{"formula": "(100) TiPt7 surface", "sg": "I4/mmm", "case": "thickness t = 9.7 Å", "xc": "MEAM (force field)", "surface energy [J m-2]": 2.6}
{"formula": "Sc4PdNi3", "sg": "R-3m", "case": "Au_Pd defect, 1-in-4 replacement", "xc": "HSE06 hybrid DFT", "substitution energy [eV]": 0.5}
{"formula": "PtNi2CuAl4", "sg": "P4mm", "case": "Zn_Al defect (next to 6 Al and 8 Ni), 1-in-16 replacement", "xc": "r2SCAN meta-GGA", "substitution energy [eV]": 0.8}
{"formula": "AcFBrI", "case": "O_F defect in a sheet, 1-in-9 replacement", "xc": "r2SCAN+rVV10", "remark": "doubtful: it includes the strain energy of another functional's geometry", "substitution energy [eV]": 3.3}
{"formula": "(010) La2NiSn4 surface", "sg": "Amm2", "case": "thickness t = 6.8 Å", "xc": "r2SCAN meta-GGA", "mean density of states in a window of roughly ±0.2 eV centred on EF [states/eV per atom]": 0.771}
{"formula": "Ta12Ag2Ir13", "sg": "C2", "case": "distant dopant pair", "xc": "HSE06 hybrid DFT", "remark": "doubtful: it includes the strain energy of another functional's geometry", "pair interaction energy (negative = attractive) [eV]": -0.494}
{"formula": "AgAlSiSe4", "sg": "I-4", "case": "Mn_Ag defect, 1-in-5 replacement", "xc": "r2SCAN+rVV10", "substitution energy [eV]": 0.3}
{"formula": "SnSiS2Se2", "sg": "P1", "xc": "BEEF-vdW", "hole effective mass (harmonic mean over directions) [m0]": 0.581}
{"formula": "Nb4Pd3Pt9", "sg": "Cm", "xc": "DFT (PBEsol)", "ΔEf [eV per atom]": -0.7}
{"formula": "Ta5WRu6", "sg": "Immm", "xc": "DFT (PBEsol)", "average volume per atom [A^3/atom]": 15}
{"formula": "Co3Ni5Cu2", "sg": "P3m1", "xc": "r2SCAN meta-GGA", "mean density of states in a window of roughly ±0.4 eV centred on EF [states/eV per atom]": 0.915, "electron spin polarization in an energy window around EF [%]": -68.48, "max. atomic spin moment ms [μ_B]": 1.990}
{"formula": "NbWSe3Te", "sg": "P3m1", "case": "As_Te defect (site 2 of 2), 1-in-6 replacement", "xc": "HSE06 hybrid DFT", "mean density of states in a window of roughly ±0.4 eV centred on EF [states/eV per atom]": 0.478}